First-principles data

α-Pt2Si, applied [110]–[001] shear of +3.6%; HSE; mean density of states in a window of roughly ±0.2 eV centred on E_F 0.204 states/eV per atom; ⟨v_F⟩ 12.51 10⁵ m/s; E_strain 4.420 meV atom⁻¹; σ_shear 2.541 GPa